First-principles data

* α-quartz SiO2, Ga_Si–H_i, charge -1, spin 1/2, about C1 symmetry, nucleus: O with 1 Si at 1.59 Å, 1 H at 1.66 Å and 1 Ga at 1.93 Å, 1.93 Å from the atom with the most spin: HSE06 (remark: this charge is never the stable one; the sign means little, as η is near 1) ¹⁷O quadrupolar coupling constant C_Q 3.49 MHz, asymmetry of the EFG tensor 0.96
* monoclinic HfO2 (#14), La_Hf–Vac_O, charge -2, spin 1/2, on the O site with 3 Hf at a mean 2.08 Å, about C1 symmetry, nucleus: O with 3 Hf at 2.05 to 2.10 Å, 3.7 Å from the atom with the most spin: r2SCAN on HSE06 geometries ¹⁷O quadrupolar coupling constant C_Q 0.86 MHz, Voronoi spin population of the atom 0.059 electrons